Computed values

ScGaAl₆N₈ (C2/m, no. 12), (100) in-plane biaxial strain of -0.75%
functional: PBEsol
average electron effective mass: 0.62 m_e

In₂GaAlP₄ (I4̄, no. 82), (100) in-plane biaxial strain of -1%
functional: PBE0@PBE
calculated minimum direct band gap: 2.871 eV

LiBiO₃ (R3̄, no. 148)
functional: PBE
remark: without LO-TO splitting
top zone-centre optical mode: 518 1/cm

CdHgSTe (R3m, no. 160), (0001) in-plane biaxial strain of -1.5%
functional: PBE
lattice parameter a: 4.396 Å
cell length c: 22.11 Å
calculated density: 6.365 g cm⁻³
mean NN distance: 2.636 Å
min. S–1NN distance: 2.543 Å
largest S–ligand distance in the first coordination shell: 2.661 Å

alpha-cristobalite SiO2 (P41212), +3% biaxial strain in the (110) plane
functional: LDA
harmonic mean of the directional hole effective masses: 1.720 m_e

ScInAlN₃ (P3m1, no. 156)
functional: LDA
ΔHf: -1.2 eV atom⁻¹

SnCdO₂ (P4mm, no. 99), at a pressure of 4.5 GPa
functional: HSE06@PBE
calculated minimum direct band gap: 1.393 eV

famatinite-type Cu₃SbSe₄, (001) in-plane biaxial strain of +3%
functional: PBE
electronic density of states near the Fermi level (within about 0.2 eV): 0.474 states/eV per atom
strain-induced change in total energy: 6.787 meV atom⁻¹
mean biaxial stress (tension positive): 1.446 GPa